{"compound": "FeCo5Ga4", "space_group": "P4/mmm", "method": "r2SCAN meta-GGA", "crystallographic density Dx [g/cm³]": 8.98, "energy relative to the most stable decomposition products [meV/atom]": 14, "cohesive energy per atom [eV atom⁻¹]": 4.17, "N(EF) [per eV per atom]": 0.26}
{"compound": "Na₂O₆SiU", "space_group": "#2", "method": "r2SCAN meta-GGA", "crystallographic density Dx [g/cm³]": 4.79, "cohesive energy per atom [eV atom⁻¹]": 5.80, "measured": "Na2O6SiU (I41/acd): density = 4.85 g/cm³ (single crystal)"}
{"compound": "Nb₈PbSe₇Ta₈", "space_group": "#99", "method": "r2SCAN+rVV10", "crystallographic density Dx [g/cm³]": 10.69, "energy relative to the most stable decomposition products [meV/atom]": 13, "cohesive energy per atom [eV atom⁻¹]": 6.49, "N(EF) [per eV per atom]": 0.38}
{"compound": "Nb₁₃O₃₃Tl", "space_group": "#47", "method": "r2SCAN meta-GGA", "crystallographic density Dx [g/cm³]": 4.48, "energy relative to the most stable decomposition products [meV/atom]": 29, "cohesive energy per atom [eV atom⁻¹]": 6.62}
{"compound": "Ti₁₅W₁₇", "space_group": "#225", "method": "r2SCAN meta-GGA", "crystallographic density Dx [g/cm³]": 12.39, "energy relative to the most stable decomposition products [meV/atom]": 41, "cohesive energy per atom [eV atom⁻¹]": 6.44, "N(EF) [per eV per atom]": 0.93}
{"compound": "calcium monoaluminate", "space_group": "#62", "method": "r2SCAN meta-GGA", "crystallographic density Dx [g/cm³]": 3.26, "energy relative to the most stable decomposition products [meV/atom]": 62, "cohesive energy per atom [eV atom⁻¹]": 6.21, "measured": "CaAl2O4 (orthorhombic): density = 2.98 g/cm³ (single crystal)"}
{"compound": "Ga₂N₇P₃", "space_group": "#18", "method": "r2SCAN meta-GGA", "crystallographic density Dx [g/cm³]": 4.33, "cohesive energy per atom [eV atom⁻¹]": 4.48}
{"compound": "InO₆TeTl", "space_group": "#150", "method": "r2SCAN+rVV10", "crystallographic density Dx [g/cm³]": 7.83, "energy relative to the most stable decomposition products [meV/atom]": -8, "cohesive energy per atom [eV atom⁻¹]": 4.07}
{"compound": "C₃₁Ti₃₀Y", "space_group": "#148", "method": "r2SCAN meta-GGA", "crystallographic density Dx [g/cm³]": 4.93, "energy relative to the most stable decomposition products [meV/atom]": 38, "cohesive energy per atom [eV atom⁻¹]": 7.07, "N(EF) [per eV per atom]": 0.13}
{"compound": "As₈CoOs₃", "space_group": "#12", "method": "r2SCAN meta-GGA", "crystallographic density Dx [g/cm³]": 10.13, "energy relative to the most stable decomposition products [meV/atom]": 25, "cohesive energy per atom [eV atom⁻¹]": 4.57, "N(EF) [per eV per atom]": 0.01}
{"compound": "N₅SrZr₄", "space_group": "#12", "method": "DFT (PBEsol)", "crystallographic density Dx [g/cm³]": 6.86, "energy relative to the most stable decomposition products [meV/atom]": 60, "N(EF) [per eV per atom]": 0.25}
{"compound": "Cs2AgYCl6", "space_group": "Fm-3m", "method": "r2SCAN+rVV10", "crystallographic density Dx [g/cm³]": 3.74, "energy relative to the most stable decomposition products [meV/atom]": -16, "cohesive energy per atom [eV atom⁻¹]": 3.91}
{"compound": "Ag₂CsS₂", "space_group": "#139", "method": "r2SCAN meta-GGA", "crystallographic density Dx [g/cm³]": 5.32, "energy relative to the most stable decomposition products [meV/atom]": 84, "N(EF) [per eV per atom]": 0.74}
{"compound": "Ba4Ge3O10", "space_group": "C2", "method": "r2SCAN meta-GGA", "crystallographic density Dx [g/cm³]": 5.38, "energy relative to the most stable decomposition products [meV/atom]": 41, "cohesive energy per atom [eV atom⁻¹]": 5.38}
{"compound": "BeOsSi", "space_group": "#107", "method": "r2SCAN meta-GGA", "crystallographic density Dx [g/cm³]": 11.14, "energy relative to the most stable decomposition products [meV/atom]": 7, "cohesive energy per atom [eV atom⁻¹]": 6.04}
{"compound": "Ca15Mg(SeO3)16", "space_group": "P1", "method": "r2SCANh", "crystallographic density Dx [g/cm³]": 3.95, "energy relative to the most stable decomposition products [meV/atom]": 8}
{"compound": "C₃SbSnTa₂Zr₂", "space_group": "#160", "method": "r2SCAN+rVV10", "crystallographic density Dx [g/cm³]": 9.30, "cohesive energy per atom [eV atom⁻¹]": 7.07, "N(EF) [per eV per atom]": 0.529}
{"compound": "Hf₅S₈Zr", "space_group": "#8", "method": "revTPSS", "crystallographic density Dx [g/cm³]": 7.69, "N(EF) [per eV per atom]": 0.34}
{"compound": "Bi₅Pb₄Te₅", "space_group": "#44", "method": "r2SCAN+rVV10", "crystallographic density Dx [g/cm³]": 8.66, "energy relative to the most stable decomposition products [meV/atom]": 56, "cohesive energy per atom [eV atom⁻¹]": 2.95, "N(EF) [per eV per atom]": 0.19}
{"compound": "Cu₃O₈TaTi₂", "space_group": "#12", "method": "r2SCAN meta-GGA", "crystallographic density Dx [g/cm³]": 5.57, "cohesive energy per atom [eV atom⁻¹]": 5.93}
{"compound": "B₃Mn", "space_group": "#166", "method": "r2SCAN meta-GGA", "crystallographic density Dx [g/cm³]": 4.60, "energy relative to the most stable decomposition products [meV/atom]": 236, "cohesive energy per atom [eV atom⁻¹]": 5.49, "N(EF) [per eV per atom]": 0.20}
{"compound": "Co₄O₉Te₂", "space_group": "#147", "method": "r2SCAN+U+rVV10", "crystallographic density Dx [g/cm³]": 5.87, "energy relative to the most stable decomposition products [meV/atom]": 22}
{"compound": "Tl4Sr8Nb11ReO40", "space_group": "P4", "method": "r2SCAN meta-GGA", "crystallographic density Dx [g/cm³]": 6.00, "energy relative to the most stable decomposition products [meV/atom]": 12, "cohesive energy per atom [eV atom⁻¹]": 6.21, "N(EF) [per eV per atom]": 0.06}
{"compound": "HfW2O6", "space_group": "P21/c", "method": "r2SCAN meta-GGA", "crystallographic density Dx [g/cm³]": 10.22, "energy relative to the most stable decomposition products [meV/atom]": 36, "cohesive energy per atom [eV atom⁻¹]": 7.00, "N(EF) [per eV per atom]": 0.11}